Simulation summary

| compound | case | method | remark | result |
|---|---|---|---|---|
| an isolated pair of neutral Ne and In atoms | lowest electronic state found, spin-unrestricted | scalar-relativistic r2SCAN | - | net unpaired electron count at an internuclear distance of 0.2 Å 1; net unpaired electron count at an internuclear distance of 0.25 Å 1; net unpaired electron count at an internuclear distance of 0.3 Å 1; net unpaired electron count at an internuclear distance of 0.35 Å 1; net unpaired electron count at an internuclear distance of 0.4 Å 3; net unpaired electron count at an internuclear distance of 0.45 Å 3 |
| tetragonal (P42/nmc) ZrO2 with Sn on 6.25% of the cation sites and uncompensated vacancies on 3.12% of the O sites | stress-free, one quasi-random Zr30Sn2O62 cell | HSE06 | not checked against measurements | theoretical energy band gap (counting any defect levels) 3.8 eV |